r2SCAN+rVV10 on rev-vdW-DF2 geometries gives an ordered monolayer of the sulfonic acid C18H38O3S (R-SO3H → RSO3* + H*, R = octadecyl, H* on a surface anion) on bare rutile SnO2(110) (remark: not checked against measurements; sensitive to the slab's thickness; a small difference, which magnifies errors) a reaction energy per added molecule (on going from 2.33 to 3.11 per nm², negative if favourable) of -3.6 eV. optB88-vdW on rev-vdW-DF2 geometries gives an ordered monolayer of the carboxylic acid C13H26O2 (R-COOH → RCOO* + H*, R = dodecyl, H* on a surface anion) on bare tetragonal SrTiO3(001), TiO2-ended (remark: not checked against measurements; a small difference, which magnifies errors) a reaction energy per added molecule (on going from 3.30 to 4.95 per nm², negative if favourable) of -2.3 eV. r2SCAN+rVV10 on rev-vdW-DF2 geometries gives an ordered monolayer of the phosphonic acid C8H19O3P (R-PO(OH)2 → RPO3H* + H*, R = octyl, H* on a surface anion) on pristine (010) surface of β-Ga₂O₃ (remark: not checked against measurements; the uncoated surface has a lower, rebuilt form; a small difference, which magnifies errors; at one density or more, protons moved, so the layer isn't quite the equation's product; at one density or more, includes a rearrangement of the surface) a reaction energy per added molecule (on going from 1.46 to 2.91 per nm², negative if favourable) of -4.0 eV and a reaction energy per added molecule (on going from 2.91 to 4.37 per nm², negative if favourable) of -2.9 eV. optB88-vdW on rev-vdW-DF2 geometries gives an ordered monolayer of the alkyne C8H6 (R-C≡CH → RCC* + ½ H2, R = phenyl) on unmodified platinum (111) (remark: not checked against measurements; a small difference, which magnifies errors; at one density or more, includes a rearrangement of the surface) a reaction energy per added molecule (on going from 4.28 to 5.00 per nm², negative if favourable) of -2.5 eV. BEEF-vdW on rev-vdW-DF2 geometries predicts that an ordered monolayer of the amine C18H39N (R-NH2 → RNH2*, R = octadecyl) on bare Ir(111) (remark: not checked against measurements; a thicker slab probably binds a little more strongly; a small difference, which magnifies errors) has a reaction energy per added molecule (on going from 3.93 to 4.49 per nm², negative if favourable) of -1.0 eV and a reaction energy per added molecule (on going from 4.49 to 5.24 per nm², negative if favourable) of -2.4 eV. r2SCAN+rVV10 on rev-vdW-DF2 geometries predicts that an ordered monolayer of C6H6O (R-OH → RO* + ½ H2, R = phenyl) on unmodified copper (100) (remark: not checked against measurements; a small difference, which magnifies errors) has a reaction energy per added molecule (on going from 3.94 to 4.51 per nm², negative if favourable) of -0.3 eV and a reaction energy per added molecule (on going from 4.51 to 5.26 per nm², negative if favourable) of -0.6 eV. r2SCAN+rVV10 on rev-vdW-DF2 geometries gives an ordered monolayer of the alcohol C4H10O (R-OH → RO* + H*, R = butyl, H* on a surface anion) on bare rutile TiO2(110) (remark: not checked against measurements; sensitive to the slab's thickness; a small difference, which magnifies errors; at one density or more, not every molecule is bonded to the surface; at one density or more, protons moved, so the layer isn't quite the equation's product) a reaction energy per added molecule (on going from 3.49 to 5.23 per nm², negative if favourable) of -0.5 eV. r2SCAN+rVV10 on rev-vdW-DF2 geometries gives an ordered monolayer of the silanetriol C18H40O3Si (O-H* + R-Si(OH)3 → O-Si(OH)2R* + H2O, R = octadecyl) on hydroxyl-covered m-ZrO₂(1̄11) bearing 4.5 bridging OH/nm² (remark: not checked against measurements; the silanes aren't cross-linked; a small difference, which magnifies errors; at one density or more, includes a rearrangement of the surface; at one density or more, protons moved, so the layer isn't quite the equation's product) a reaction energy per added molecule (on going from 2.25 to 4.51 per nm², negative if favourable) of -2.1 eV. r2SCAN+rVV10 on rev-vdW-DF2 geometries gives an ordered monolayer of the amine C4H11N (R-NH2 → RNH2*, R = butyl) on bare (11̄02)-oriented α-Al₂O₃ substrate (remark: not checked against measurements; a small difference, which magnifies errors) a reaction energy per added molecule (on going from 2.74 to 4.11 per nm², negative if favourable) of -1.9 eV. optB88-vdW on rev-vdW-DF2 geometries predicts that an ordered monolayer of the carboxylic acid C19H38O2 (R-COOH → RCOO* + H*, R = octadecyl, H* on a surface anion) on clean wz-ZnO(101̄0) surface (remark: not checked against measurements; a small difference, which magnifies errors) has a reaction energy per added molecule (on going from 2.98 to 3.98 per nm², negative if favourable) of -3.8 eV and a reaction energy per added molecule (on going from 3.98 to 4.47 per nm², negative if favourable) of -3.3 eV. optB88-vdW on rev-vdW-DF2 geometries gives an ordered monolayer of the amine C12H27N (R-NH2 → RNH2*, R = dodecyl) on pristine RuAl(110) (remark: not checked against measurements; r2SCAN+rVV10's magnetism here may be an artefact; a small difference, which magnifies errors) a reaction energy per added molecule (on going from 3.19 to 3.99 per nm², negative if favourable) of -2.2 eV and a reaction energy per added molecule (on going from 3.99 to 5.32 per nm², negative if favourable) of -1.9 eV. BEEF-vdW on rev-vdW-DF2 geometries gives an ordered monolayer of the phosphonic acid C7H9O3P (R-PO(OH)2 → RPO3H* + ½ H2, R = benzyl) on unmodified rhodium (111) (remark: not checked against measurements; a small difference, which magnifies errors) a reaction energy per added molecule (on going from 3.22 to 4.02 per nm², negative if favourable) of -0.6 eV and a reaction energy per added molecule (on going from 4.02 to 4.60 per nm², negative if favourable) of 1.4 eV. r2SCAN+rVV10 on rev-vdW-DF2 geometries predicts that an ordered monolayer of the carboxylic acid C11H5F17O2 (R-COOH → RCOO* + ½ H2, R = 1H,1H,2H,2H-perfluorodecyl) on bare Ti(0001) (remark: not checked against measurements; r2SCAN+rVV10's magnetism here may be an artefact; a small difference, which magnifies errors; at one density or more, a carboxylate has bent over, and binds through its carbon too; at one density or more, without spin, though the layer may be magnetic) has a reaction energy per added molecule (on going from 2.25 to 2.69 per nm², negative if favourable) of -6.3 eV and a reaction energy per added molecule (on going from 2.69 to 3.37 per nm², negative if favourable) of -6.3 eV. r2SCAN+rVV10 on rev-vdW-DF2 geometries gives an ordered monolayer of the phosphonic acid C2H7O3P (R-PO(OH)2 → RPO3H* + H*, R = ethyl, H* on a surface anion) on pristine AlN(101̄0) (remark: not checked against measurements; a small difference, which magnifies errors; at one density or more, protons moved, so the layer isn't quite the equation's product; at one density or more, the molecules pull a cation off the surface, and may etch it) a reaction energy per added molecule (on going from 3.24 to 4.32 per nm², negative if favourable) of -3.3 eV. optB88-vdW on rev-vdW-DF2 geometries gives an ordered monolayer of the carboxylic acid C7H5F9O2 (R-COOH → RCOO* + ½ H2, R = 1H,1H,2H,2H-perfluorohexyl) on unmodified aluminum (111) (remark: not checked against measurements; a thicker slab binds a little more weakly; a small difference, which magnifies errors) a reaction energy per added molecule (on going from 2.42 to 2.90 per nm², negative if favourable) of -2.9 eV and a reaction energy per added molecule (on going from 2.90 to 3.63 per nm², negative if favourable) of -2.9 eV. r2SCAN+rVV10 on rev-vdW-DF2 geometries gives an ordered monolayer of the carboxylic acid C9H18O2 (R-COOH → RCOO* + ½ H2, R = octyl) on bare CoSi2(111), ending in a Si-Co-Si trilayer (remark: not checked against measurements; a small difference, which magnifies errors; at one density or more, includes a rearrangement of the surface) a reaction energy per added molecule (on going from 4.10 to 5.47 per nm², negative if favourable) of 0.8 eV. r2SCAN+rVV10 on rev-vdW-DF2 geometries gives an ordered monolayer of the carboxylic acid C12H25NO2 (R-COOH → RCOO* + ½ H2, R = 11-aminoundecyl) on unmodified tungsten (110) (remark: not checked against measurements; a small difference, which magnifies errors; at one density or more, a carboxylate has bent over, and binds through its carbon too) a reaction energy per added molecule (on going from 3.54 to 4.04 per nm², negative if favourable) of -2.6 eV and a reaction energy per added molecule (on going from 4.04 to 4.72 per nm², negative if favourable) of -3.9 eV. BEEF-vdW on rev-vdW-DF2 geometries predicts that an ordered monolayer of the carboxylic acid C7H6O2 (R-COOH → RCOO* + ½ H2, R = phenyl) on bare NiAl(110) (remark: not checked against measurements; a small difference, which magnifies errors) has a reaction energy per added molecule (on going from 3.46 to 4.33 per nm², negative if favourable) of -2.1 eV. rev-vdW-DF2 gives an ordered monolayer of the phosphonic acid C8H19O3P (R-PO(OH)2 → RPO3H* + H*, R = octyl, H* on a surface anion) on pristine RuO₂(110) (remark: not checked against measurements; r2SCAN+rVV10's magnetism here may be an artefact; a small difference, which magnifies errors; at one density or more, without spin, though the layer may be magnetic) a reaction energy per added molecule (on going from 2.55 to 3.40 per nm², negative if favourable) of -2.1 eV. r2SCAN+rVV10 on rev-vdW-DF2 geometries predicts that an ordered monolayer of the amine C4H11N (R-NH2 → RNH2*, R = butyl) on pristine TiN(100) (remark: not checked against measurements; a small difference, which magnifies errors) has a reaction energy per added molecule (on going from 3.20 to 3.74 per nm², negative if favourable) of -0.8 eV and a reaction energy per added molecule (on going from 3.74 to 4.48 per nm², negative if favourable) of -1.0 eV. optB88-vdW on rev-vdW-DF2 geometries predicts that an ordered monolayer of the thiol C12H10S (R-SH → RS* + ½ H2, R = biphenyl-4-yl) on unmodified tantalum (110) (remark: not checked against measurements; a small difference, which magnifies errors; at one density or more, a packing with broken molecules is lower, so the layer may not last) has a reaction energy per added molecule (on going from 3.72 to 4.35 per nm², negative if favourable) of -3.6 eV. optB88-vdW on rev-vdW-DF2 geometries gives an ordered monolayer of the phosphonic acid C11H25O4P (R-PO(OH)2 → RPO3H* + ½ H2, R = 11-hydroxyundecyl) on bare Au(111) (remark: not checked against measurements; without the herringbone reconstruction; a small difference, which magnifies errors) a reaction energy per added molecule (on going from 3.43 to 3.92 per nm², negative if favourable) of -1.8 eV and a reaction energy per added molecule (on going from 3.92 to 4.58 per nm², negative if favourable) of -2.6 eV. rev-vdW-DF2 predicts that an ordered monolayer of the phosphonic acid C12H27O3P (R-PO(OH)2 → RPO3* + H2, R = dodecyl) on unmodified nickel (111) (remark: not checked against measurements; a small difference, which magnifies errors) has a reaction energy per added molecule (on going from 3.21 to 3.85 per nm², negative if favourable) of 0.5 eV and a reaction energy per added molecule (on going from 3.85 to 4.81 per nm², negative if favourable) of -3.0 eV. optB88-vdW on rev-vdW-DF2 geometries gives an ordered monolayer of the alcohol C10H5F17O (R-OH → RO* + ½ H2, R = 1H,1H,2H,2H-perfluorodecyl) on bare Ru(0001) (remark: not checked against measurements; a small difference, which magnifies errors) a reaction energy per added molecule (on going from 2.27 to 2.65 per nm², negative if favourable) of -3.4 eV and a reaction energy per added molecule (on going from 2.65 to 3.17 per nm², negative if favourable) of -1.4 eV. optB88-vdW on rev-vdW-DF2 geometries predicts that an ordered monolayer of the phosphonic acid C4H11O3P (R-PO(OH)2 → RPO3* + H2, R = butyl) on unmodified silver (111) (remark: not checked against measurements; a small difference, which magnifies errors) has a reaction energy per added molecule (on going from 3.47 to 3.97 per nm², negative if favourable) of 1.3 eV and a reaction energy per added molecule (on going from 3.97 to 4.63 per nm², negative if favourable) of 0.6 eV. r2SCAN+rVV10 on rev-vdW-DF2 geometries predicts that an ordered monolayer of the carboxylic acid C13H26O2 (R-COOH → RCOO* + ½ H2, R = dodecyl) on pristine (001) surface of β-Mo₂N (remark: not checked against measurements; r2SCAN+rVV10's magnetism here may be an artefact; the uncoated surface has a lower, rebuilt form; a small difference, which magnifies errors) has a reaction energy per added molecule (on going from 3.69 to 5.54 per nm², negative if favourable) of -3.8 eV. optB88-vdW on rev-vdW-DF2 geometries predicts that an ordered monolayer of the thiol C6HF5S (R-SH → RS* + H*, R = pentafluorophenyl, H* on a surface anion) on bare monoclinic HfO₂(001) substrate (remark: not checked against measurements; the surface may rebuild to a lower form; a small difference, which magnifies errors; at one density or more, includes a rearrangement of the surface) has a reaction energy per added molecule (on going from 2.53 to 3.79 per nm², negative if favourable) of -1.5 eV. r2SCAN+rVV10 on rev-vdW-DF2 geometries gives an ordered monolayer of the alcohol C8H18O (R-OH → RO* + H*, R = octyl, H* on a surface anion) on pristine MgO(100) (remark: not checked against measurements; a small difference, which magnifies errors; at one density or more, protons moved, so the layer isn't quite the equation's product) a reaction energy per added molecule (on going from 3.25 to 3.79 per nm², negative if favourable) of -1.0 eV and a reaction energy per added molecule (on going from 3.79 to 4.55 per nm², negative if favourable) of -2.1 eV.